DFT results

MACE-MPA-0 (machine-learned potential) run on Ta2NbCN2 (space group P3m1), P substituting for N (next to 6 Ta), 1 in 8 finished: energy of substitution = 2.22 eV